Simulation summary

formula	case	theory	remark	result
methylated amorphous SiO2 (a model of SiOCH), with 2.8 Si-CH3 and 1.4 OH per nm², carrying the product of O-H* + Ru(PhEt)(Et-chd) → O-Ru(PhEt)(Et-chd·H)*	H2 adsorbed, A = 1.45 nm² per cell	transition-state theory on optB88-vdW//r²SCAN+rVV10	not checked against measurements; one patch of a glass that a learned potential made; the slab may have a lower form	150 °C rate constant for desorption as the intact molecule, as log10(k/s⁻¹) 11.7; 250 °C rate constant for desorption as the intact molecule, as log10(k/s⁻¹) 11.7; 350 °C rate constant for desorption as the intact molecule, as log10(k/s⁻¹) 11.7; 450 °C rate constant for desorption as the intact molecule, as log10(k/s⁻¹) 11.7
Ru (0001), bare	(1-ethyl-1,4-cyclohexadiene)(ethylbenzene)ruthenium adsorbed on a full inhibitor layer of trimethoxy(propyl)silane (bound by Si(nPr)(OMe)3 → SiC6H15O3* + ½ H2; 1.9 per nm²), A = 1.57 nm² per cell	transition-state theory on rev-vdW-DF2//r²SCAN+rVV10	not checked against measurements; with estimated vibrations	150 °C rate constant for desorption as the intact molecule, as log10(k/s⁻¹) 11.7
W (110), bare	Mo(CO)6 adsorbed on a full inhibitor layer of benzotriazole (bound by benzotriazole → C6H5N3*; 2.0 per nm²), less one molecule per cell,, A = 1.48 nm² per cell	transition-state theory on r²SCAN+rVV10	not checked against measurements; with estimated vibrations	150 °C rate constant for desorption as the intact molecule, as log10(k/s⁻¹) 12.5
a-Si₃N₄ with 4.3 NH₂/nm² and 4.3 NH/nm²	tricarbonyl(trimethylenemethane)ruthenium adsorbed on a full inhibitor layer of benzenethiol (bound by PhSH + NH2* → C6H5S* + NH3; 3.4 per nm²), A = 1.16 nm² per cell	transition-state theory on r²SCAN+rVV10	not checked against measurements; one patch of a glass that a learned potential made; the slab has a lower form; with estimated vibrations	150 °C rate constant for desorption as the intact molecule, as log10(k/s⁻¹) 12.9
H-terminated Si(110) (one H per top-layer Si atom)	SiH3Cl adsorbed, A = 1.25 nm² per cell	transition-state theory on ωB97M-V//r²SCAN+rVV10	not checked against measurements	150 °C rate constant for desorption as the intact molecule, as log10(k/s⁻¹) 12.9